Simulation summary

We ran r2SCAN+rVV10 on a substitutional As impurity at the Te site ($\mathrm{As_{Te}}$) in ordered Cd$_{0.25}$Hg$_{0.75}$Te in P$\bar{4}$3m (25% As-doped) and found that its calculated HOMO-LUMO gap is 0.000 eV.
When a neutral Se-on-Mo antisite ($\mathrm{Se_{Mo}}$) (site 3 of 4) in ordered MoS$_{0.75}$SeTe$_{0.25}$ in P3m1 (36-atom simulation cell) is calculated with GFN1-xTB (tight binding) (remark: doubtful: it relaxed to a cell whose proportions differ from the given one's by over 8%), the calculated HOMO-LUMO gap is 0.000 eV.
We ran LDA on a neutral Cd-on-Zn antisite ($\mathrm{Cd_{Zn}}$) in ordered Cd$_{0.5}$Hg$_{0.25}$Zn$_{0.25}$Te in P3m1 (32-atom simulation cell) and found that its calculated HOMO-LUMO gap is 0.160 eV.
We ran PBEsol on K substituting for Ba in Ba2ZnTeO6 in I4/mmm (1 in 6) and found that its calculated HOMO-LUMO gap is 0.000 eV.
We ran GFN1-xTB (tight binding) on a substitutional Ga impurity at the Ge site ($\mathrm{Ga_{Ge}}$) (next to 4 Ge) in ordered Ge$_{0.75}$Si$_{0.25}$ in P$\bar{4}$m2 (substitution level 1/24) and found that its calculated HOMO-LUMO gap is 0.000 eV.
We ran revPBE+D3(BJ) on Bi2SbTe3 in P3m1 and found that its calculated HOMO-LUMO gap is 0.117 eV.
When a substitutional As impurity at the S site ($\mathrm{As_{S}}$) in ordered WS$_{0.5}$Se$_{0.5}$Te in P3m1 (substitution level 1/4) is calculated with HSE06, the calculated HOMO-LUMO gap is 0.000 eV.
We ran LDA on a neutral vacant vanadium site ($\mathrm{Va_{V}}$) in tetragonal scheelite bismuth orthovanadate in I4$_{1}$/a (24-atom simulation cell) and found that its calculated HOMO-LUMO gap is 0.000 eV.
We ran r2SCAN+D4 on Cd substituting for In (next to 4 As) in In2Ga3As4Sb in R3m (25% Cd) and found that its calculated HOMO-LUMO gap is 0.000 eV.
We ran HSEsol on a substitutional Sb impurity at the S site ($\mathrm{Sb_{S}}$) (site 3 of 3) in ordered Zr$_{0.5}$Ti$_{0.5}$S$_{1.5}$Se$_{0.5}$ in P3m1 (substitution level 1/12) (remark: doubtful: the step to a band edge, which was taken from another method's bands, may not hold here) and found that its calculated HOMO-LUMO gap is 0.000 eV.
We ran PBE on a substitutional Sb impurity at the W site ($\mathrm{Sb_{W}}$) (next to 6 Se) in a sheet of ordered WSe$_{1.75}$S$_{0.25}$ (8.33% Sb-doped) and found that its calculated HOMO-LUMO gap is 0.000 eV.
We ran PBEsol+D3(BJ) on a neutral vacant As site ($\mathrm{Va_{As}}$) (next to 3 Ga and 1 In) in CuPt-type In$_{0.5}$Ga$_{0.5}$As (28-atom simulation cell) and found that its calculated HOMO-LUMO gap is 0.000 eV.
We ran r2SCAN on a substitutional Si impurity at the P site ($\mathrm{Si_{P}}$) in Al$_{2}$NP in P3m1 (25% Si-doped) and found that its calculated HOMO-LUMO gap is 0.000 eV.
We ran PBEsol on a substitutional Ru impurity at the Co site ($\mathrm{Ru_{Co}}$) (site 3 of 4) in ordered CoGe$_{0.125}$Si$_{0.875}$ in R3 (6.25% Ru-doped) and found that its calculated HOMO-LUMO gap is 0.000 eV.
We ran PBE on a substitutional Mg impurity at the Ga site ($\mathrm{Mg_{Ga}}$) (site 3 of 3) in ordered In$_{0.25}$Ga$_{0.75}$As$_{0.5}$Sb$_{0.5}$ in P3m1 (+1.6% biaxial strain in the (0001) plane, 1/12 doping) and found that its calculated HOMO-LUMO gap is 0.000 eV.
When a substitutional Zn impurity at the Hg site ($\mathrm{Zn_{Hg}}$) (site 4 of 4) in ordered Cd$_{0.2}$Hg$_{0.8}$Se$_{0.8}$Te$_{0.2}$ in Imm2 (substitution level 1/12) is calculated with HSE06, the calculated HOMO-LUMO gap is 0.038 eV.
When a substitutional In impurity at the W site ($\mathrm{In_{W}}$) in 2H-tungsten telluride (substitution level 1/8) is calculated with SCAN, the calculated HOMO-LUMO gap is 0.000 eV.
When a substitutional Ti impurity at the Bi site ($\mathrm{Ti_{Bi}}$) in Li$_{2}$NbBiO$_{6}$ in R$\bar{3}$ (substitution level 1/4) is calculated with RPBE, the calculated HOMO-LUMO gap is 0.000 eV.
When a substitutional Al impurity at the Sn site ($\mathrm{Al_{Sn}}$) (site 2 of 2) in ordered Sn$_{0.2}$Si$_{0.3}$Ge$_{0.5}$ in Cm (substitution level 1/6) is calculated with PBE, the calculated HOMO-LUMO gap is 0.000 eV.
We ran HSEsol on a neutral vacancy ($\mathrm{Va_{Si}}$) in elemental silicon in P$\bar{3}$m1 (36-atom simulation cell) (remark: doubtful: the step to a band edge, which was taken from another method's bands, may not hold here) and found that its calculated HOMO-LUMO gap is 0.000 eV.
We ran PBE+D3(BJ) on As substituting for S (next to 3 Ti) in ZrTiS2Se2 in P3m1 (1 in 8) and found that its calculated HOMO-LUMO gap is 0.000 eV.
When CaIn$_{2}$As$_{2}$ in P6$_{3}$/mmc is calculated with AM05, the calculated HOMO-LUMO gap is 0.059 eV.
When Pb$_{3}$Se$_{2}$Te in P$\bar{3}$m1 (biaxially strained by -1.5% in the (0001) plane ({111} in cubic notation)) is calculated with PBEsol, the calculated HOMO-LUMO gap is 0.070 eV.
When In substituting for Ga in ThGa2 in I41/amd (under +1.6% of biaxial strain in the (001) plane, 1 in 20) is calculated with PBEsol, the calculated HOMO-LUMO gap is 0.000 eV.